formula, symmetry, functional, mass per unit volume [g cm⁻³], signed distance to the hull of all other phases (positive above) [meV per atom], cohesive energy [eV per atom]
orthorhombic AgCrGeS4, Imma, DFT (r2SCAN), 4.48, 30, 3.72
trigonal Li2CeF6 (lithium cerium fluoride), P-31m, r2SCAN+rVV10, 4.22, 7, 5.09
monoclinic O3PSn, P2_1/c, DFT (r2SCAN), 3.17, 64, 4.91
monoclinic AsGa2InP2, Cm, r2SCAN+rVV10, 4.80, 33, 3.57